{"formula": "Sb8Se9S3", "sg": "#2", "xc": "r2SCAN+rVV10 shifted to the HSE06 gap", "index of refraction at 589 nm for light polarized perpendicular to the ab-plane": 4.19, "principal refractive index at 589 nm (3° from b)": 5.03, "refractive index at 589 nm for light polarized along a": 5.51}
{"formula": "K2PbCl2F2", "sg": "#139", "xc": "r2SCAN+rVV10 shifted to the HSE06 gap", "n(E ⊥ c) at 589 nm": 1.67, "c-axis refractive index at 589 nm": 1.79}
{"formula": "CaZrO3 (calcium zirconium trioxide)", "sg": "#62", "xc": "r2SCAN shifted to the HSE06 gap", "refractive index at 589 nm for light polarized along a": 2.02, "refractive index along the b axis at 589 nm": 2.08, "c-axis refractive index at 589 nm": 2.08, "observed": "refractive index = 2.05 (orthorhombic perovskite, at 589 nm, least principal value), refractive index = 2.06 (orthorhombic perovskite, at 589 nm, greatest principal value)"}
{"formula": "TlSmS2", "sg": "#166", "xc": "r2SCAN+rVV10 shifted to the HSE06 gap", "n(E ⊥ c) at 589 nm": 2.73, "c-axis refractive index at 589 nm": 2.79}
{"formula": "CsPbCoCl5", "sg": "#15", "xc": "r2SCAN+U+rVV10 shifted to the HSE06 gap", "refractive index at 589 nm nearly parallel to a*": 1.79, "n at 589 nm along the indicatrix axis 7° from the crystallographic c axis": 1.82, "refractive index along the b axis at 589 nm": 1.83}
{"formula": "LiAg5F8", "sg": "#5", "xc": "r2SCAN shifted to the HSE06 gap", "c-axis refractive index at 589 nm": 0.84, "RI (589 nm, ⊥ bc plane)": 1.14, "refractive index along the b axis at 589 nm": 1.32}
{"formula": "Cs2LaNpSe4", "sg": "#164", "xc": "r2SCAN+rVV10 shifted to the HSE06 gap", "n(E ⊥ c) at 589 nm": 2.69, "c-axis refractive index at 589 nm": 2.29}
{"formula": "MnIn2HfO6", "sg": "#146", "xc": "r2SCAN+U shifted to the HSE06 gap", "n(E ⊥ c) at 589 nm": 2.09, "c-axis refractive index at 589 nm": 2.02}
{"formula": "PdNpBr6", "sg": "#12", "xc": "r2SCAN+rVV10 shifted to the HSE06 gap", "refractive index along the b axis at 589 nm": 2.38, "n at 589 nm along the indicatrix axis 21° from the crystallographic c axis": 2.45, "index of refraction at 589 nm along a principal axis tilted 54° from a": 2.50}
{"formula": "CaSnI", "sg": "#166", "xc": "r2SCAN+rVV10 shifted to the HSE06 gap", "n(E ⊥ c) at 589 nm": 4.20, "c-axis refractive index at 589 nm": 3.13}
{"formula": "ZnCoGeO4", "sg": "Cmcm", "xc": "r2SCAN+U shifted to the HSE06 gap", "refractive index at 589 nm for light polarized along a": 1.94, "refractive index along the b axis at 589 nm": 2.02, "c-axis refractive index at 589 nm": 1.98}
{"formula": "TlSrO2Br", "sg": "#11", "xc": "r2SCAN+rVV10 shifted to the HSE06 gap", "refractive index along the b axis at 589 nm": 1.85, "RI (589 nm, ⊥ bc plane)": 1.89, "c-axis refractive index at 589 nm": 2.02}